{"compound": "In5GaSbPAs4", "space_group": "Pm, monoclinic", "method": "DFT-LDA", "calculated band-gap energy [eV]": 0.0}